{"formula": "GaN", "case": "rhodium at the gallium position, charge 0, spin 1, about C3v symmetry, nucleus: Ga with 4 N at 1.92 to 1.95 Å, 3.22 Å from the atom with the most spin, mean of 6 alike", "xc": "PBEsol on HSE06 geometries", "remark": "the isotropic part lacks core polarization", "isotropic hf interaction constant a of ⁶⁹Ga [MHz]": 10.5, "anisotropic part (A∥ − a_iso)/2 of the ⁶⁹Ga hyperfine interaction [MHz]": -1.49}